Ag [Im$\bar{3}$m], at 2 GPa
functional: r²SCAN
density of states N(E) averaged over approximately E$_{F}$ ± 0.2 eV: 0.268 states/eV per atom
average v$_{F}$: 14.46 10⁵ m/s
c$_{11}$: 105.9 GPa
c$_{12}$: 115.2 GPa
c$_{44}$: 64.49 GPa

Al$_{3}$Cu$_{3}$Ag$_{2}$Ni$_{2}$ [Cm]
functional: r²SCAN
density of states N(E) averaged over approximately E$_{F}$ ± 0.2 eV: 0.372 states/eV per atom

Al$_{4}$Ga$_{3}$PdCa$_{2}$ [P$\bar{4}$m2]
functional: GGA-PBEsol
cell volume per atom: 19 Å^3/atom

Co$_{3}$Fe$_{5}$Mn$_{2}$ [P2/m]
functional: GGA-PBEsol
remark: doubtful
mean distance between the cobalt site and the 12 closest atoms: 2.443 Å

NaCs$_{2}$NF$_{6}$ [Fm$\bar{3}$m], at 3 GPa
functional: rev-vdW-DF2
electron effective mass m*: 1.53 m0

FeLa$_{2}$LiO$_{6}$ [R$\bar{3}$], -1.5% uniaxial strain along [0001]
functional: WC
remark: not the ground state
maximum atom-resolved spin moment: 2.276 Bohr magnetons

Co$_{12}$Ti$_{3}$Ta [Immm], at 1.5 GPa
functional: r²SCAN
remark: doubtful
lattice constant a: 4.973 Å
b: 7.660 Å
cell parameter along the c axis: 9.953 Å
calculated density: 9.037 g/cm^3
avg. NN distance r$_{NN}$: 2.473 Å
shortest Ti–neighbor distance in the first coordination shell: 2.465 Å

Ga$_{6}$AsP$_{5}$ [C222]
functional: LDA
computed bandgap energy: 1.4 eV

HgPb$_{5}$Se$_{6}$ [C2/m], +1.5% biaxial strain in the (001) plane
functional: HSE
computed lowest direct band-gap energy E$_{dir}$: 1.269 eV
E$_{strain}$: 2.523 meV atom⁻¹
direction-averaged in-plane stress σ$_{ip}$ (positive for tension): 0.962 GPa

AgZrF$_{6}$ [Fm$\bar{3}$m]
functional: r²SCAN
remark: doubtful
E$_{f}$: -2.9 eV atom⁻¹

ordered Zr$_{0.5}$Ti$_{0.5}$S$_{2}$ [P2/m], +3% biaxial strain in the (100) plane, other dimensions held
functional: HLE17
computed lowest direct band-gap energy E$_{dir}$: 0.758 eV

CsK3S2 [I-42d]
functional: MACE-MPA-0 (machine-learned potential)
Voigt–Reuss–Hill shear modulus: 7.98 GPa
polycrystalline Young's modulus (Hill): 20.58 GPa
maximum zone-centre vibrational frequency of the computational cell: 176.6 1/cm
total-energy difference E − E(ordered P$\bar{4}$m2): -3.641 meV atom⁻¹
Poisson's ratio (Voigt–Reuss–Hill average): 0.289
longitudinal sound velocity v$_{l}$ (polycrystalline): 3.430 km/s